Computed values

Compound, Symmetry, Functional, Small-sphere absorption in water over the 400–700 nm range [μm²/μm³], Small-sphere absorption in water over the 700–1350 nm range [μm²/μm³]
Zr₆CO₂N₃, C2/m, r²SCAN, 37, 2.6
Sn₂IrCa₈, C2/m, r²SCAN, 20, 6.0
Zn₃Cu₂Zr, P6₃/mmc, r²SCAN, 16, 4.5
Au₃Hf, Pmmn, r²SCAN, 17, 5.4
Sn₃Pt₄ScLa₂, P4̄m2, r²SCAN, 18, 8.0
Ti₂Zr₂Sc, P4/mbm, r²SCAN, 13, 4.1
Ag7S5, C2/m, r²SCAN, 22, 10
Au₅Sb, C2/m, r²SCAN, 17, 3.1
Sn₃AgPd₄Ba₂, P4̄m2, r²SCAN, 31, 7.0
Ag₂SrAs₂, I4/mmm, r²SCAN, 12, 7.2
Mg6Zn7, R-3m, r²SCAN, 6.0, 1.7
ZnPt₂PdMg₂Sc₂, P4̄m2, r²SCAN, 30, 3.6
Ba2Ir2In3Sn, Cm, r²SCAN, 21, 6.3
InCoLa₂, P4/mmm, r²SCAN, 15, 4.8
InIr₂Mg₄Ge, P6̄m2, r²SCAN, 21, 7.3
Al₂ZnMgY₄, R3̄m, r²SCAN, 14, 3.7